{"formula": "In4BN4Sb", "sg": "R3m", "case": "at 3 GPa", "xc": "HSE06", "calculated band gap [eV]": 0.00}
{"formula": "SnZn2SiAs4", "sg": "No. 121", "case": "pressurized to 1 GPa", "xc": "HISS", "calculated band gap [eV]": 1.14}
{"formula": "Bi2RbCsS4", "sg": "No. 5", "xc": "DSH", "calculated band gap [eV]": 3.35}
{"formula": "CaPb2SnTe4", "sg": "P2/m", "case": "-1.2% uniaxial strain along [001]", "xc": "LDA", "calculated band gap [eV]": 0.55}
{"formula": "Ru5Ta", "sg": "No. 65", "xc": "WC", "calculated band gap [eV]": 0.00}
{"formula": "TaFeF6", "sg": "No. 225", "case": "+1% uniaxial strain parallel to [001]", "xc": "TM", "calculated band gap [eV]": 0.00}
{"formula": "SrBaSbCl", "sg": "No. 160", "xc": "DD-PBE0", "calculated band gap [eV]": 1.72}
{"formula": "CaLaSi4", "sg": "No. 119", "case": "cell parameters taken from SrCaSi4", "xc": "HSE06", "calculated band gap [eV]": 0.00}